First-principles data

Compound, Functional, Remark, First-neighbour Pd distance at the step foot [Å], Bader charge at the step's foot [e], Absolute value of the Hirshfeld magnetic moment at the step's foot [μB]
"single copper adatom at the B-type step edge, with its triangular microfacet, on palladium (111)", GGA-PBEsol, the program warned about an electronic state, 2.43, 0.22, 0.00